DFT results

Compound	Symmetry	System	Theory	Remark	Work function [eV]
barium germanide Ba$_{3}$Ge$_{4}$	Immm, orthorhombic	(010) face, 12.4 Å film	optB88-vdW	-	3.38
Nb-Au compound NbAu$_{2}$	P6/mmm, hexagonal	(11$\bar{2}$0) face, 4.6 Å film	r²SCAN	-	4.99
Sr-Mg-Ag compound SrMg$_{2}$Ag$_{4}$	I4/mmm, tetragonal	(100) face, 14.3 Å film	HISS	-	3.78
Ti-Pd-Ni-Ga compound TiPdNiGa	F$\bar{4}$3m, cubic	(110) face, 8.5 Å film	r²SCAN	-	4.29
Fe-Ni-Al compound Fe$_{5}$NiAl$_{6}$	Cmmm, orthorhombic	(010) face, 6.0 Å film	MS-PBEl	-	4.73
barium manganese iron phosphide BaMnFeP$_{2}$	-	(100)-oriented slab, about 8 Å thick, with Co for the outermost Mn	GGA-PBEsol	-	3.82
tantalum manganese telluride TaMnTe$_{2}$	-	$\mathrm{V_{Mn}}^{×}$ center in a sheet, 32-atom cell	GGA-PBEsol	-	4.33
OsO$_{2}$Cl$_{2}$	-	$\mathrm{Se_{Cl}}$ center in a sheet, 1 in 8	LDA	doubtful	6.57
Ta2Nb5	R-3m	(0001) surface, 13.3 Å film	mBEEF	-	3.85
Sc-Au-Ga compound Sc$_{3}$AuGa$_{2}$	P4/mmm, tetragonal	(110) face, 4.8 Å film	SOGGA	-	3.75
rubidium oxide RbO$_{8}$	C2/m, monoclinic	(100) face, 10.5 Å film	TM	-	4.76
hafnium titanium silicide HfTiSi$_{4}$	F222, orthorhombic	(110) face, 4.2 Å film	LDA	-	3.92